A sheet of Sb2Te3 (space group P-3m1) (1 layer) was studied in optB88-vdW, where its cleaving energy equals 0.34 J/m2.
Within SevenNet-0+D3(BJ) (machine-learned potential), a sheet of BiBr3 (space group P21/c) (1 layer) is found to have a cleaving energy of 0.17 J/m2.
Within PET-MAD-S 1.6+D3(BJ) (machine-learned potential), a sheet of ZrSe₂I₂ (space group C2/m, No. 12) (4L) is found to have a cleaving energy of 0.26 J/m2.